Calculated properties

- Si in Fd-3m, ordered alloy with Ge on 1 of 32 Si sites, cell formula Si31Ge, SG I-43m, charge 0: r2SCAN (remark: good to about 1 Å³) volume change per Ge atom (from the pure host) 2.2 Å³